Hf on Si's site near the interface of monoclinic HfO2(001) on amorphous SiO2, 2.6 Å deep in the a-SiO2 layer measured from interface 2, bonded to 4 O by HSE06 (remark: one site in one model; includes a wider rearrangement of the stack; involves a charge at which the stack's own anions bond to each other; its depth differs with its charge; this method missed its lab check) → transition level above valence band of monoclinic HfO2 (+2/0) 1.42 eV, transition level below conduction band of monoclinic HfO2 (+2/0) 4.26 eV, transition level above valence band of amorphous SiO2 (+2/0) 2.03 eV, transition level below conduction band of amorphous SiO2 (+2/0) 5.44 eV